First-principles data

crystal; symmetry; case; method; remark; result
4H-SiC; P63mc; Hf on C's site, 4H polytype, hexagonal (h) C site, neutral, Hf relaxed off the site, like an interstitial beside a vacancy, 1e20 defects/cm³; PBEsol (partly with r2SCAN force constants) + T-matrix and Boltzmann transport; "the same calculation in r2SCAN missed its lab check; from a small supercell, whose images affect the defect strongly; rough, as it relaxed to another structure than r2SCAN's; that move may be an artifact of one k-point; rough, as its distortion may be an artifact of one k-point"; "mean phonon scattering rate at 2 THz due solely to defect-induced IFC changes 1.6 ns⁻¹; mean phonon scattering rate at 3 THz due solely to defect-induced IFC changes 18 ns⁻¹; mean phonon scattering rate at 4 THz due solely to defect-induced IFC changes 250 ns⁻¹; mean phonon scattering rate at 6 THz due solely to defect-induced IFC changes 140 ns⁻¹; mean phonon scattering rate at 8 THz due solely to defect-induced IFC changes 190 ns⁻¹; mean phonon scattering rate at 12 THz due solely to defect-induced IFC changes 170 ns⁻¹"
diamond (carbon); -; Na_i, N_defect = 1e20 cm^-3, charge state +1, free-carrier scattering omitted; r2SCAN + T-matrix and Boltzmann transport; this method missed its lab check on dopants that give free carriers; "mean phonon scattering rate at 4 THz due solely to defect-induced IFC changes 0.97 ns⁻¹; mean phonon scattering rate at 6 THz due solely to defect-induced IFC changes 5.6 ns⁻¹; mean phonon scattering rate at 8 THz due solely to defect-induced IFC changes 21 ns⁻¹; mean phonon scattering rate at 12 THz due solely to defect-induced IFC changes 120 ns⁻¹; mean phonon scattering rate at 16 THz due solely to defect-induced IFC changes 170 ns⁻¹; mean phonon scattering rate at 24 THz due solely to defect-induced IFC changes 270 ns⁻¹"
wurtzite aluminum nitride; P6_3mc; Cl_i, N_defect = 1e20 cm^-3, charge state +1, free-carrier scattering omitted; PBEsol (partly with r2SCAN force constants) + T-matrix and Boltzmann transport; "the same calculation in r2SCAN missed its lab check on dopants that give free carriers; the defect's scattering is probably a little low"; "mean phonon scattering rate at 2 THz due solely to defect-induced IFC changes 0.75 ns⁻¹; mean phonon scattering rate at 3 THz due solely to defect-induced IFC changes 5.2 ns⁻¹; mean phonon scattering rate at 4 THz due solely to defect-induced IFC changes 23 ns⁻¹; mean phonon scattering rate at 6 THz due solely to defect-induced IFC changes 110 ns⁻¹; mean phonon scattering rate at 8 THz due solely to defect-induced IFC changes 140 ns⁻¹; mean phonon scattering rate at 12 THz due solely to defect-induced IFC changes 160 ns⁻¹"